clean ruthenium (0001) surface, MoCl5 adsorbed on a full inhibitor layer of butanal (bound by butanal → C4H7O* + ½ H2; 3.8 per nm²), simulation cell cross-section 1.57 nm²
functional: r²SCAN+rVV10
remark: not checked against measurements; it binds more strongly between the inhibitors; the adsorbed precursor is ionized, so this holds only at about one per cell
adsorption energy for molecular (undissociated) adsorption, negative if favorable: -1.47 eV

methyl-functionalized amorphous SiO<sub>2</sub> (model of SiOCH) with 2.8 Si-CH<sub>3</sub>/nm² and 1.4 OH/nm², (ethylcyclopentadienyl)(pyrrolyl)ruthenium adsorbed on a full inhibitor layer of acetic acid (bound by AcOH + OH* → C2H3O2* + H2O; 0.7 per nm²), simulation cell cross-section 1.45 nm²
functional: ωB97M-V//r²SCAN+rVV10
remark: not checked against measurements; one patch of a glass that a learned potential made; the slab may have a lower form
adsorption energy for molecular (undissociated) adsorption, negative if favorable: -0.74 eV